We ran DFT-PBE on the (110) face of TiMoSi4 (space group F222) (thickness t = 8.2 Å) and found that its mean distance to the closest neighbouring atom is 2.489 Å, its slab thickness between the outermost nuclei is 7.332 Å and its shortest interatomic distance is 2.425 Å.
We ran DFT-r2SCAN on the (100) face of zirconium disulphide (space group Pca21) (thickness t = 6.4 Å) and found that its mean distance to the closest neighbouring atom is 2.426 Å, its slab thickness between the outermost nuclei is 5.324 Å and its shortest interatomic distance is 2.339 Å.
We ran DFT-r2SCAN on the (010) surface of LaAsTe (space group Pnma) (6.2 Å film) and found that its mean distance to the closest neighbouring atom is 2.906 Å, its slab thickness between the outermost nuclei is 4.357 Å and its shortest interatomic distance is 2.506 Å.
We ran DFT-PBE on the (10-10) surface of NbMn (space group R-3m) (5.2 Å film) (remark: doubtful) and found that its mean distance to the closest neighbouring atom is 2.388 Å, its slab thickness between the outermost nuclei is 4.073 Å and its shortest interatomic distance is 2.252 Å.
When the (010) surface of SrGa2In2 (space group Imm2) (4.9 Å film) is calculated with DFT-PBE, the mean distance to the closest neighbouring atom is 2.867 Å, the slab thickness between the outermost nuclei is 2.997 Å and the shortest interatomic distance is 2.643 Å.
When the (100) surface of CaSrO4 (space group I422) (4.9 Å film) is calculated with DFT-PBEsol, the mean distance to the closest neighbouring atom is 1.792 Å, the slab thickness between the outermost nuclei is 3.347 Å and the shortest interatomic distance is 1.489 Å.
When the (001) face of marcasite iron ditelluride (thickness t = 3.8 Å) is calculated with DFT-PBEsol, the mean distance to the closest neighbouring atom is 2.388 Å, the slab thickness between the outermost nuclei is 2.437 Å and the shortest interatomic distance is 2.388 Å.
We ran DFT-PBE on the (11-20) face of tin monophosphide (space group P-3m1) (thickness t = 8.3 Å) and found that its mean distance to the closest neighbouring atom is 2.409 Å, its slab thickness between the outermost nuclei is 6.583 Å and its shortest interatomic distance is 2.199 Å.
We ran DFT-PBEsol on the (11-20) surface of WCo (space group P-6m2) (8.1 Å film) and found that its mean distance to the closest neighbouring atom is 2.465 Å, its slab thickness between the outermost nuclei is 6.523 Å and its shortest interatomic distance is 2.415 Å.
When the (100) face of beta-strontium disilicide (space group I41/amd) (thickness t = 6.6 Å) is calculated with DFT-PBEsol, the mean distance to the closest neighbouring atom is 2.591 Å, the slab thickness between the outermost nuclei is 4.392 Å and the shortest interatomic distance is 2.337 Å.
We ran DFT-PBE on the (11-20) face of wurtzite boron nitride (thickness t = 8.9 Å) and found that its mean distance to the closest neighbouring atom is 1.512 Å, its slab thickness between the outermost nuclei is 7.578 Å and its shortest interatomic distance is 1.417 Å.
We ran DFT-PBEsol on the (11-20) face of CoNiCu (space group P3m1) (thickness t = 6.2 Å) and found that its mean distance to the closest neighbouring atom is 2.369 Å, its slab thickness between the outermost nuclei is 4.919 Å and its shortest interatomic distance is 2.300 Å.
When the (11-20) surface of Mg4InSb (space group R-3m) (9.5 Å film) is calculated with DFT-PBEsol, the mean distance to the closest neighbouring atom is 2.818 Å, the slab thickness between the outermost nuclei is 7.702 Å and the shortest interatomic distance is 2.749 Å.
We ran DFT-PBEsol on the (001) surface of CoNi4 (space group C2/m) (15.7 Å film) and found that its mean distance to the closest neighbouring atom is 2.410 Å, its slab thickness between the outermost nuclei is 14.42 Å and its shortest interatomic distance is 2.363 Å.
We ran DFT-r2SCAN on the (110) face of dilithium metasilicate (space group Cmc21) (thickness t = 4.6 Å) and found that its mean distance to the closest neighbouring atom is 1.667 Å, its slab thickness between the outermost nuclei is 3.385 Å and its shortest interatomic distance is 1.563 Å.
When the (11-20) face of Ga5As4Sb (space group R3m) (thickness t = 8.1 Å) is calculated with DFT-PBEsol, the mean distance to the closest neighbouring atom is 2.460 Å, the slab thickness between the outermost nuclei is 7.286 Å and the shortest interatomic distance is 2.423 Å.
We ran rev-vdW-DF2 on an ultrathin sheet of SnGeSe2 (space group Pmc21) (1-layer-thick film) and found that its mean distance to the closest neighbouring atom is 2.625 Å, its thickness between the outermost atoms is 2.703 Å, its unit-cell edge length a is 4.090 Å and its b is 4.397 Å.
We ran DFT-PBEsol on the (10-10) face of Mo3InSe3 (space group P63/m) (thickness t = 15.2 Å) and found that its mean distance to the closest neighbouring atom is 2.679 Å, its slab thickness between the outermost nuclei is 13.22 Å and its shortest interatomic distance is 2.585 Å.
We ran DFT (LDA) on the (010) face of RuIr5 (space group C2/m) (thickness t = 8.1 Å) and found that its mean distance to the closest neighbouring atom is 2.581 Å, its slab thickness between the outermost nuclei is 6.479 Å and its shortest interatomic distance is 2.558 Å.
When an ultrathin sheet of YInTe2Cl2 (space group Pc) (2 ML) is calculated with PBE+D3(BJ), the mean distance to the closest neighbouring atom is 2.673 Å, the thickness between the outermost atoms is 10.15 Å and the average interlayer distance d is 6.564 Å.
When the (11-20) face of BaSrGa3Al (space group P3m1) (thickness t = 4.4 Å) is calculated with DFT-PBEsol, the mean distance to the closest neighbouring atom is 2.736 Å, the slab thickness between the outermost nuclei is 2.520 Å and the shortest interatomic distance is 2.409 Å.
We ran DFT-PBEsol on the (11-20) face of Rb4PtPdC4 (space group P-3m1) (thickness t = 8.0 Å) and found that its mean distance to the closest neighbouring atom is 2.077 Å, its slab thickness between the outermost nuclei is 5.274 Å and its shortest interatomic distance is 1.272 Å.
When the (100) face of NiZnAs2Te2 (space group Pmn21) (thickness t = 4.3 Å) is calculated with DFT-PBEsol, the mean distance to the closest neighbouring atom is 2.384 Å, the slab thickness between the outermost nuclei is 2.885 Å and the shortest interatomic distance is 2.229 Å.
We ran DFT-PBE on the (010) face of Ba2LaTaO6 (space group C2/m) (thickness t = 12.3 Å) and found that its mean distance to the closest neighbouring atom is 2.174 Å, its slab thickness between the outermost nuclei is 11.46 Å and its shortest interatomic distance is 1.871 Å.
We ran DFT (LDA) on the (110) face of tantalum(IV) carbide (space group F-43m) (thickness t = 6.7 Å) and found that its mean distance to the closest neighbouring atom is 2.013 Å, its slab thickness between the outermost nuclei is 5.132 Å and its shortest interatomic distance is 1.996 Å.
When the (100) surface of beta-SbO2 (space group C2/c) (8.7 Å film) is calculated with DFT-r2SCAN, the mean distance to the closest neighbouring atom is 1.973 Å, the slab thickness between the outermost nuclei is 8.087 Å and the shortest interatomic distance is 1.960 Å.
We ran DFT-PBE on the (010) face of Ga4PAs2Sb (space group Cm) (thickness t = 4.1 Å) and found that its mean distance to the closest neighbouring atom is 2.410 Å, its slab thickness between the outermost nuclei is 3.226 Å and its shortest interatomic distance is 2.315 Å.
We ran DFT-PBEsol on a (11-20)-oriented film of HfSiC2 (~10 Å thick, indexed on the ordered crystal's axes, outermost Hf replaced by Ti) and found that its mean distance to the closest neighbouring atom is 1.917 Å, its thickness between the outermost atoms is 8.270 Å and its nearest-neighbor distance between a substituted site and the rest of the film is 1.960 Å.
We ran DFT-PBEsol on the (11-20) surface of In2GaAlN4 (space group R3m) (8.3 Å film) and found that its mean distance to the closest neighbouring atom is 1.957 Å, its slab thickness between the outermost nuclei is 7.277 Å and its shortest interatomic distance is 1.790 Å.
We ran DFT-PBEsol on the (100) surface of epsilon-Cu3Sn (space group Pmmn) (6.4 Å film) and found that its mean distance to the closest neighbouring atom is 2.603 Å, its slab thickness between the outermost nuclei is 4.734 Å and its shortest interatomic distance is 2.525 Å.
When the (001) surface of RuIr (space group Pmmn) (4.7 Å film) is calculated with DFT-PBE, the mean distance to the closest neighbouring atom is 2.590 Å, the slab thickness between the outermost nuclei is 3.641 Å and the shortest interatomic distance is 2.590 Å.
When an ultrathin sheet of Hf2Ta2S4TeSe3 is calculated with DFT-PBE, the mean distance to the closest neighbouring atom is 2.559 Å, the thickness between the outermost atoms is 3.590 Å, the unit-cell edge length a is 7.159 Å, the b is 12.44 Å, the mean separation ⟨d⟩ between selenium and its 3 closest neighbors is 2.642 Å and the mean separation ⟨d⟩ between tellurium and its 3 closest neighbors is 2.847 Å.